* CoNi2Cu(100) slab (I4/mmm), 3.5 Å thick layer: LDA net magnetic moment 0.72 μB/atom
* NiAs-type CoSb(11-20) slab (P63/mmc), 5.7 Å thick layer: LDA net magnetic moment 0.22 μB/atom
* PrAuAl (Pnma): GAM net magnetic moment 0.92 μB/atom
* RuCo3 (P-6m2), (11-20) surface, 3.8 Å film: HSE06 net magnetic moment 1.86 μB/atom
* HoMn2Si2 (I4/mmm), (100) surface, 3.8 Å film: PBEsol net magnetic moment 1.86 μB/atom
* RuCoNi (I4mm): r²SCAN+rVV10 (remark: doubtful) net magnetic moment 1.01 μB/atom
* Pt8Ni(100) slab (I4/mmm), 8.2 Å thick layer: PBEsol (remark: doubtful) net magnetic moment 0.21 μB/atom
* NiAgCu3(11-20) slab (R3m), 3.9 Å thick layer: r2SCAN net magnetic moment 0.15 μB/atom
* MgSnCoF6(11-20) slab (P312), 10.6 Å thick layer: r2SCAN net magnetic moment 0.33 μB/atom
* LaCoO3(001) slab (Pnma), 10.8 Å thick layer: r²SCAN+rVV10 net magnetic moment 0.47 μB/atom
* W2Mo2RuRhCo10 (Imm2): r2SCAN net magnetic moment 0.34 μB/atom
* TiIr2RhAl4(11-20) slab (R-3m), 10.7 Å thick layer: LDA (remark: not the ground state) net magnetic moment 0.04 μB/atom